First-principles data

Crystal & Space group & Method & Nearest neighbours (Fe–N) [Å] & Nearest neighbours (Fe–As) [Å] & Nearest neighbours (Cm–N) [Å] \\
\hline
CmFe2AsN & Cmcm & r²SCAN & 1.93 & 2.41 & 2.57 \\